Computed values

crystal & case & functional & log10 of the forward rate constant in s⁻¹ (200 °C) & log10 of the forward rate constant in s⁻¹ (300 °C) & log10 of the forward rate constant in s⁻¹ (400 °C) & log10 of the backward rate constant in s⁻¹ (300 °C, per site at unit coverages) \\
\hline
O abstraction from HCHO* to give CH₂* and O* on Ru(0001) bearing 1.3 PhEt per nm² & 1.59 nm² cell, PhEt: ethylbenzene & harmonic transition-state theory on RPBE//rev-vdW-DF2 & 3.6 & 5.3 & 6.5 & -4.0 \\